## Sb3TeSe (P2/m, #10)
PBEsol results
theoretical band gap: 0.00 eV

## Ir2Rh (I41/amd), (001) surface, 22.9 Å film
HSE06 results
theoretical band gap: 0.00 eV

## ordered LaP0.25As0.75 (Cmmm, #65)
HSE12s results
theoretical band gap: 0.00 eV

## H3OBr (R3m, #160), free-standing 2D crystal, thickness of 3 layers
rVV10 results
theoretical band gap: 3.75 eV

## Au4CuGa (Cmmm, #65)
HSE06 results
theoretical band gap: 0.00 eV

## Sr5TeSe4 (I4/mmm)
PBEsol results
theoretical band gap: 1.74 eV

## Cs2NH5 (Cm, #8)
sX-LDA results
theoretical band gap: 3.22 eV

## ScGaSi2O7 (C2)
TASK results
theoretical band gap: 5.89 eV